Calculated properties

| crystal | space group | method | cohesive energy [eV/atom] |
|---|---|---|---|
| alpha-Cs₃Sb₂Cl₉ | P321 | r2SCAN | 2.97 |
| WOCl4 | I4 | r2SCAN | 4.06 |
| Pb2NbO2(SeO3)2Cl | P21 | r2SCAN | 4.49 |
| Heusler Ni₂TiGa | - | r2SCAN+rVV10 | 5.01 |